First-principles data

Hf$_4$Ca$_4$O$_{11}$ (space group Pm), niobium atom occupying a hafnium lattice site (Nb$_{Hf}$) (6-fold site), 1 in every 8 substituted; GGA-PBEsol (remark: doubtful: the moment doesn't fit the electron count, so bands are partly filled on this k-mesh); calculated width of the largest electronic gap close to E$_F$ 2.603 eV; calculated occupied-unoccupied gap 0.000 eV
InHf$_2$N (space group R$\bar{3}$m); LDA; electronic density of states near the Fermi level (within about 0.4 eV) 0.371 states/eV per atom